Al3CrO6 [R3] was studied in r2SCAN+U, where its Pugh ratio (K/G) equals 1.64, its vl equals 10.2 km/s, its S-wave velocity VS equals 5.94 km/s, its average speed of sound equals 6.59 km/s, its characteristic Debye temperature Θ equals 950 K and its glass limit of κ_lat equals 2.9 W/(m·K). Within r²SCAN, Na3NpO4 [Fmmm] is found to have a Pugh ratio (K/G) of 1.77, a vl of 4.69 km/s, a S-wave velocity VS of 2.66 km/s, an average speed of sound of 2.96 km/s, a characteristic Debye temperature Θ of 373 K and a glass limit of κ_lat of 1.0 W/(m·K). Within r²SCAN, Hf2Pd9Te [P4/mmm] (remark: metallic, and in good metals electrons carry most of the heat) is found to have a Pugh ratio (K/G) of 3.12, a vl of 4.31 km/s, a S-wave velocity VS of 2.04 km/s, an average speed of sound of 2.30 km/s, a characteristic Debye temperature Θ of 270 K and a glass limit of κ_lat of 0.73 W/(m·K). Within r²SCAN, VRh4Zn3 [Pmmm] (remark: metallic, and in good metals electrons carry most of the heat) is found to have a Pugh ratio (K/G) of 2.82, a vl of 5.41 km/s, a S-wave velocity VS of 2.65 km/s, an average speed of sound of 2.98 km/s, a characteristic Debye temperature Θ of 374 K and a glass limit of κ_lat of 1.1 W/(m·K). Sr2MgF6 [I4/mmm] was studied in r²SCAN, where its Pugh ratio (K/G) equals 2.10, its vl equals 5.20 km/s, its S-wave velocity VS equals 2.81 km/s, its average speed of sound equals 3.13 km/s, its characteristic Debye temperature Θ equals 394 K and its glass limit of κ_lat equals 1.1 W/(m·K). Within r²SCAN, Sr5Pb3F [I4/mcm] (remark: metallic, and in good metals electrons carry most of the heat) is found to have a Pugh ratio (K/G) of 1.47, a vl of 3.20 km/s, a S-wave velocity VS of 1.91 km/s, an average speed of sound of 2.12 km/s, a characteristic Debye temperature Θ of 195 K and a glass limit of κ_lat of 0.37 W/(m·K). Within r²SCAN, Sc2Mn5B4 [Fmmm] (remark: metallic, and in good metals electrons carry most of the heat) is found to have a Pugh ratio (K/G) of 1.93, a vl of 7.19 km/s, a S-wave velocity VS of 3.98 km/s, an average speed of sound of 4.44 km/s, a characteristic Debye temperature Θ of 586 K and a glass limit of κ_lat of 1.7 W/(m·K). copper(II) diselenite [C2/c] was studied in r2SCAN+rVV10, where its Pugh ratio (K/G) equals 1.65, its vl equals 3.47 km/s, its S-wave velocity VS equals 2.01 km/s, its average speed of sound equals 2.23 km/s, its characteristic Debye temperature Θ equals 279 K and its glass limit of κ_lat equals 0.73 W/(m·K). Ta3AuC2 [P63/mmc] was studied in r²SCAN (remark: metallic, and in good metals electrons carry most of the heat), where its Pugh ratio (K/G) equals 2.21, its vl equals 5.11 km/s, its S-wave velocity VS equals 2.72 km/s, its average speed of sound equals 3.03 km/s, its characteristic Debye temperature Θ equals 378 K and its glass limit of κ_lat equals 1.0 W/(m·K). Within r2SCAN+rVV10, NpSe3 [P21/m] is found to have a Pugh ratio (K/G) of 1.94, a vl of 2.72 km/s, a S-wave velocity VS of 1.50 km/s, an average speed of sound of 1.67 km/s, a characteristic Debye temperature Θ of 166 K and a glass limit of κ_lat of 0.35 W/(m·K). Within r²SCAN, ScHf2Fe4Si4 [C2/m] (remark: metallic, and in good metals electrons carry most of the heat) is found to have a Pugh ratio (K/G) of 1.44, a vl of 6.07 km/s, a S-wave velocity VS of 3.65 km/s, an average speed of sound of 4.03 km/s, a characteristic Debye temperature Θ of 491 K and a glass limit of κ_lat of 1.2 W/(m·K). Within r²SCAN, Sc2MnGaC [P4/mmm] (remark: metallic, and in good metals electrons carry most of the heat) is found to have a Pugh ratio (K/G) of 1.27, a vl of 6.88 km/s, a S-wave velocity VS of 4.26 km/s, an average speed of sound of 4.70 km/s, a characteristic Debye temperature Θ of 557 K and a glass limit of κ_lat of 1.4 W/(m·K). La2ZnSi3 [Fmmm] was studied in r²SCAN (remark: metallic, and in good metals electrons carry most of the heat), where its Pugh ratio (K/G) equals 1.35, its vl equals 5.68 km/s, its S-wave velocity VS equals 3.47 km/s, its average speed of sound equals 3.83 km/s, its characteristic Debye temperature Θ equals 408 K and its glass limit of κ_lat equals 0.90 W/(m·K). Within r²SCAN, Ca2YPt [Amm2] (remark: metallic, and in good metals electrons carry most of the heat) is found to have a Pugh ratio (K/G) of 1.91, a vl of 3.62 km/s, a S-wave velocity VS of 2.01 km/s, an average speed of sound of 2.24 km/s, a characteristic Debye temperature Θ of 209 K and a glass limit of κ_lat of 0.42 W/(m·K). C6H6CdN8O4 [C2/c] was studied in r2SCAN+rVV10, where its Pugh ratio (K/G) equals 2.54, its vl equals 3.97 km/s, its S-wave velocity VS equals 2.02 km/s, its average speed of sound equals 2.26 km/s, its characteristic Debye temperature Θ equals 307 K and its glass limit of κ_lat equals 0.93 W/(m·K). TiNb2Pd [P4mm] was studied in r²SCAN (remark: metallic, and in good metals electrons carry most of the heat), where its Pugh ratio (K/G) equals 3.21, its vl equals 5.33 km/s, its S-wave velocity VS equals 2.50 km/s, its average speed of sound equals 2.81 km/s, its characteristic Debye temperature Θ equals 327 K and its glass limit of κ_lat equals 0.87 W/(m·K).